{"compound": "ordered K0.5Li0.5BeP", "space_group": "P-3m1, No. 164", "method": "r²SCAN", "density [g/cm³]": 2.034, "mean distance to the nearest neighbour [Å]": 2.430, "lattice constant a [Å]": 3.682, "lattice constant c [Å]": 8.764, "mean distance from the P site to its 3 nearest neighbours [Å]": 2.127}
{"compound": "IrNi", "space_group": "P4/mmm, No. 123", "method": "r²SCAN", "density [g/cm³]": 16.80, "mean distance to the nearest neighbour [Å]": 2.574, "lattice constant a [Å]": 2.651, "lattice constant c [Å]": 3.528, "mean distance from the Ni site to its 12 nearest neighbours [Å]": 2.600}
{"compound": "Li2MgS4Sb", "space_group": "I-42m, No. 121", "method": "r²SCAN", "density [g/cm³]": 2.620, "mean distance to the nearest neighbour [Å]": 2.448, "lattice constant a [Å]": 5.631, "lattice constant c [Å]": 11.52, "mean distance from the Li site to its 4 nearest neighbours [Å]": 2.439}
{"compound": "BrHP2Sr4", "space_group": "R-3m, No. 166", "method": "r²SCAN", "density [g/cm³]": 3.506, "mean distance to the nearest neighbour [Å]": 3.039, "lattice constant a [Å]": 4.435, "lattice constant c [Å]": 41.15, "mean distance from the P site to its 6 nearest neighbours [Å]": 2.991}
{"compound": "ScYZn2", "space_group": "Fm-3m, No. 225", "method": "r²SCAN", "density [g/cm³]": 5.338, "mean distance to the nearest neighbour [Å]": 2.990, "lattice constant a [Å]": 6.905, "mean distance from the Zn site to its 8 nearest neighbours [Å]": 2.990}
{"compound": "Hf5Pd", "space_group": "P4/mmm, No. 123", "method": "GGA-PBEsol", "density [g/cm³]": 13.68, "mean distance to the nearest neighbour [Å]": 2.971, "lattice constant a [Å]": 3.161, "lattice constant c [Å]": 12.13, "mean distance from the Hf site to its 12 nearest neighbours [Å]": 3.087}
{"compound": "Ta7W", "space_group": "Cmmm, No. 65", "method": "r²SCAN", "density [g/cm³]": 16.98, "mean distance to the nearest neighbour [Å]": 2.824, "lattice constant a [Å]": 6.572, "lattice constant b [Å]": 13.16, "lattice constant c [Å]": 3.282, "mean distance from the W site to its 8 nearest neighbours [Å]": 2.801}
{"compound": "MgThIBr5", "space_group": "Cm", "method": "r²SCAN+D3(BJ)", "density [g/cm³]": 4.479, "mean distance to the nearest neighbour [Å]": 2.747, "lattice constant a [Å]": 6.988, "lattice constant b [Å]": 11.78, "lattice constant c [Å]": 7.053, "β of the conventional cell [°]": 91.45}